Simulation summary

r2SCAN meta-GGA predicts that CuGaSeTe (I212121) (+1.6% biaxial strain in the (100) plane) has a cell length a of 5.714 Å, a b-axis lattice constant of 5.938 Å, a unit-cell edge length c of 11.73 Å, a mass per unit volume of 5.673 g cm⁻³, an average nearest-neighbor distance ⟨dNN⟩ of 2.488 Å and a shortest Ga–X distance (X in the first shell) of 2.481 Å.

r2SCAN meta-GGA gives GaAlP2 (P2/m) a cell length a of 6.674 Å, a b-axis lattice constant of 3.855 Å, a unit-cell edge length c of 6.834 Å, a mass per unit volume of 3.169 g cm⁻³, an average nearest-neighbor distance ⟨dNN⟩ of 2.300 Å and a conventional-cell β of 109.0 degrees.

r2SCAN meta-GGA predicts that Nb4Mn (I4/m) (+3% biaxial strain in the (001) plane) has a cell length a of 7.433 Å, a unit-cell edge length c of 3.086 Å, a mass per unit volume of 8.310 g cm⁻³, an average nearest-neighbor distance ⟨dNN⟩ of 2.720 Å, a shortest Nb–X distance (X in the first shell) of 2.720 Å and a first-shell Nb bond distance (max.) of 3.455 Å.

r2SCAN meta-GGA predicts that NbRh2Al3 (P4/mmm) has a cell length a of 2.950 Å, a unit-cell edge length c of 9.889 Å, a mass per unit volume of 7.325 g cm⁻³, an average nearest-neighbor distance ⟨dNN⟩ of 2.612 Å and a Nb–neighbour distance averaged over the 12 closest atoms of 2.887 Å.

r2SCAN meta-GGA gives Bi2ScAlO6 (R3) (-0.75% biaxial strain in the (0001) plane) a cell length a of 5.521 Å, a unit-cell edge length c of 13.96 Å, a mass per unit volume of 7.917 g cm⁻³, an average nearest-neighbor distance ⟨dNN⟩ of 2.004 Å, a shortest Al–X distance (X in the first shell) of 1.885 Å and a first-shell Al bond distance (max.) of 1.966 Å.

r2SCAN+rVV10 predicts that W2Se3Te (P3m1) (-1.5% biaxial strain in the (0001) plane) has a cell length a of 3.306 Å, a unit-cell edge length c of 13.51 Å, a mass per unit volume of 9.507 g cm⁻³, an average nearest-neighbor distance ⟨dNN⟩ of 2.557 Å, a shortest Te–X distance (X in the first shell) of 2.698 Å and a first-shell Te bond distance (max.) of 2.698 Å.

HSE06 hybrid DFT gives CaSe2 (I4/mcm) a cell length a of 6.254 Å, a unit-cell edge length c of 7.540 Å, a mass per unit volume of 4.460 g cm⁻³ and an average nearest-neighbor distance ⟨dNN⟩ of 2.614 Å.

r2SCAN meta-GGA predicts that wurtzite cadmium selenide (P63mc) (at 2 GPa) has a cell length a of 4.291 Å, a unit-cell edge length c of 7.005 Å, a mass per unit volume of 5.690 g cm⁻³, an average nearest-neighbor distance ⟨dNN⟩ of 2.626 Å, a shortest Se–X distance (X in the first shell) of 2.626 Å and a first-shell Se bond distance (max.) of 2.631 Å. In the lab, CdSe (hexagonal, class 6mm, P63mc) at ambient pressure shows a density of 5.68 g/cm³. In the lab, CdSe (wurtzite, P63mc) at ambient pressure shows a = 4.3, c = 7.007 Å.